Within r2SCAN, against HSE06's band edges, Ni_{i} in Ga3 N4 Sc1 (space group Cm, No. 8) is found to have a donor ionisation energy (EC − ED) of 1.01 eV and a deepest defect level measured from the nearest band edge of 1.01 eV.
Within r2SCAN, against HSE06's band edges, Tl on Ca's site in Ca3Si2O7 (space group P21/c) is found to have a donor ionisation energy (EC − ED) of 3.70 eV, an acceptor ionisation energy (EA − EV) of 2.47 eV and a deepest defect level measured from the nearest band edge of 2.47 eV.
Within r2SCAN, against HSE06's band edges, P_{i} in Cd1 Cu2 S1 Se3 Sn1 (space group Cm, No. 8) is found to have a donor ionisation energy (EC − ED) of 0.32 eV and a deepest defect level measured from the nearest band edge of 0.32 eV.
Cl_{i} in cubic strontium titanium trioxide was studied in r2SCAN, against HSE06's band edges, where its donor ionisation energy (EC − ED) equals 2.05 eV, its acceptor ionisation energy (EA − EV) equals 1.59 eV and its deepest defect level measured from the nearest band edge equals 1.59 eV.
Li_{i} in Ca1 Mg1 O6 Ti2 (space group R3, No. 146) was studied in r2SCAN, against HSE06's band edges, where its donor ionisation energy (EC − ED) equals 0.92 eV and its deepest defect level measured from the nearest band edge equals 0.92 eV.
Within r2SCAN, against HSE06's band edges, Zn_{i} in beta-magnesium molybdate is found to have a donor ionisation energy (EC − ED) of 1.25 eV, an acceptor ionisation energy (EA − EV) of 5.10 eV and a deepest defect level measured from the nearest band edge of 2.04 eV.
Within r2SCAN+rVV10, against HSE06's band edges, Bi_{Te} in Ag1 Ga1 S1 Te1 (space group Cc, No. 9) is found to have a donor ionisation energy (EC − ED) of 1.37 eV, an acceptor ionisation energy (EA − EV) of 1.01 eV, a deepest defect level measured from the nearest band edge of 0.62 eV, a defect luminescence band maximum of 0.85 eV and a classical capture barrier height in the configuration coordinate diagram of 1.19 eV.
Within r2SCAN+rVV10, against HSE06's band edges, interstitial Si in Sb8Se9S3 (space group P-1) is found to have a donor ionisation energy (EC − ED) of 0.02 eV and a deepest defect level measured from the nearest band edge of 0.43 eV.
Within r2SCAN, against HSE06's band edges, interstitial H in AgGeSiP3 (space group Cm) is found to have a donor ionisation energy (EC − ED) of 0.12 eV, a deepest defect level measured from the nearest band edge of 0.12 eV, an acceptor ionisation energy (EA − EV) of 0.19 eV and a ΔE_form(H_i, q = +1) at the VBM of 1.34 eV.
Zr_{Cu} in Cu2 Se3 Si1 Te1 Zn1 (space group Cm, No. 8) was studied in r2SCAN, against HSE06's band edges, where its donor ionisation energy (EC − ED) equals 0.40 eV and its deepest defect level measured from the nearest band edge equals 0.59 eV.
N_{i} in magnesium heptaboride (space group Imma, No. 74) was studied in r2SCAN, against HSE06's band edges, where its donor ionisation energy (EC − ED) equals 1.11 eV, its acceptor ionisation energy (EA − EV) equals 1.54 eV and its deepest defect level measured from the nearest band edge equals 1.05 eV.
Interstitial Fe in SrCa2O3 (space group P-3m1) was studied in r2SCAN, against HSE06's band edges, where its donor ionisation energy (EC − ED) equals 0.74 eV, its acceptor ionisation energy (EA − EV) equals 4.87 eV and its deepest defect level measured from the nearest band edge equals 2.20 eV.
Within r2SCAN, against HSE06's band edges, F_{i} in O10 Sr4 Ti3 (space group I4/mmm, No. 139) is found to have a donor ionisation energy (EC − ED) of 2.20 eV, an acceptor ionisation energy (EA − EV) of 1.16 eV and a deepest defect level measured from the nearest band edge of 1.16 eV.
Within r2SCAN, against HSE06's band edges, N_{i} in Cd1 Hg1 S1 Se1 (space group R3m, No. 160) is found to have a donor ionisation energy (EC − ED) of 0.23 eV and a deepest defect level measured from the nearest band edge of 0.23 eV.
Within r2SCAN+rVV10, against HSE06's band edges, W_{As} in alpha-arsenic monosulfide is found to have a donor ionisation energy (EC − ED) of 1.47 eV, an acceptor ionisation energy (EA − EV) of 1.55 eV and a deepest defect level measured from the nearest band edge of 0.78 eV.
As_{i} in Ge1 O8 Sn3 (space group Immm, No. 71) was studied in a hydrogen-like model (on r2SCAN's band mass) (remark: a hydrogen-like estimate), where its donor ionisation energy (EC − ED) equals 0.02 eV.